Task: estimate the DFT (r2SCAN) result for monoclinic Tl2TeI6 (P21/c).
Answer: modulus of elasticity in shear 4 GPa and Young's modulus E 12 GPa

Task: estimate the DFT (r2SCAN) result for YNb4N3 (R-3m).
Answer: modulus of elasticity in shear 96.6 GPa and Young's modulus E 255 GPa

Task: estimate the DFT (r2SCAN) result for orthorhombic CuTaS3 (Pnma).
Answer: modulus of elasticity in shear 17 GPa and Young's modulus E 41 GPa

Task: estimate the DFT-PBE result for VPt3 (P63/mmc).
Answer: modulus of elasticity in shear 73.8 GPa and Young's modulus E 201 GPa

Task: estimate the r²SCAN+U result for rhombohedral NiAl2GeO6 (R3).
Answer: modulus of elasticity in shear 135 GPa and Young's modulus E 341 GPa

Q: What does DFT (r2SCAN) give for cubic Gd2RhPt (Fm-3m)?
A: The modulus of elasticity in shear is 32.7 GPa and the Young's modulus E is 90 GPa.

Task: estimate the DFT (r2SCAN) result for FeB-type YNi.
Answer: modulus of elasticity in shear 23 GPa and Young's modulus E 64 GPa

Task: estimate the r²SCAN+rVV10 result for monoclinic Cs3VO(CO3)(O2)2 (Cm).
Answer: modulus of elasticity in shear 10 GPa and Young's modulus E 27 GPa

When BaSnO3 (Pm-3m) is measured, the shear modulus is 99.9 GPa (ceramic, 298 K, 95% dense) and the Young's modulus is 244 GPa (cubic, ceramic, 298 K, about 95% dense).
Task: estimate the DFT-PBE result for cubic BaSnO3 (Pm-3m).
Answer: modulus of elasticity in shear 88.7 GPa and Young's modulus E 218 GPa

Task: estimate the DFT (r2SCAN) result for TiRuTe (F-43m).
Answer: modulus of elasticity in shear 59 GPa and Young's modulus E 159 GPa

Q: What does DFT (r2SCAN) give for hexagonal KBa2Ag6 (P6/mmm)?
A: The modulus of elasticity in shear is 14 GPa and the Young's modulus E is 38 GPa.

Task: estimate the DFT (r2SCAN) result for Sc3Pd3SbAs2 (P-62m).
Answer: modulus of elasticity in shear 47 GPa and Young's modulus E 125 GPa

Q: What does DFT-PBE give for orthorhombic VWB2 (Amm2)?
A: The modulus of elasticity in shear is 217.1 GPa and the Young's modulus E is 528 GPa.

Q: What does DFT (r2SCAN) give for LiNbB2H (Pmmn)?
A: The modulus of elasticity in shear is 82 GPa and the Young's modulus E is 194 GPa.

Task: estimate the r²SCAN+rVV10 result for rhombohedral RbCrO2 (R-3m).
Answer: modulus of elasticity in shear 80 GPa and Young's modulus E 200 GPa

Q: What does DFT (r2SCAN) give for L12 Cu3Al?
A: The modulus of elasticity in shear is 45 GPa.